* ordered Mg0.5Hg0.5S (space group P-4m2), +2% biaxial strain in the (001) plane: PBEsol lowest optical phonon at the zone centre (negative if imaginary) 56.14 cm⁻¹, mean lattice thermal conductivity at 300 K 2.942 W/(m K), lattice thermal conductivity across the c axis at 300 K 3.500 W/(m K), lattice thermal conductivity along the c axis at 300 K 1.826 W/(m K), mean lattice thermal conductivity at 300 K with a single isotope of each element 2.980 W/(m K)
* WMoCSi (space group Pmm2): PBEsol bulk modulus 265 GPa